Within r²SCAN, orthorhombic ordered Ta2Mo0.5W0.5Co5 (Fmmm) is found to have a mean nearest-neighbour (NN) distance of molybdenum for a coordination number of 12 of 2.661 Å.
orthorhombic VMoNi14 (Imm2) was studied in r²SCAN, where its mean nearest-neighbour (NN) distance of molybdenum for a coordination number of 12 equals 2.499 Å.
Within r²SCAN, monoclinic ordered Mo0.5W0.5Pt (C2/m) is found to have a mean nearest-neighbour (NN) distance of molybdenum for a coordination number of 12 of 2.785 Å and a mean nearest-neighbour (NN) distance of tungsten for a coordination number of 12 of 2.783 Å.
Within r²SCAN, orthorhombic Cr2MoCo5 (Cmmm) is found to have a mean nearest-neighbour (NN) distance of molybdenum for a coordination number of 12 of 2.540 Å.
orthorhombic MoW2Pt6Cu3 (Cmmm) was studied in r²SCAN, where its mean nearest-neighbour (NN) distance of molybdenum for a coordination number of 12 equals 2.749 Å.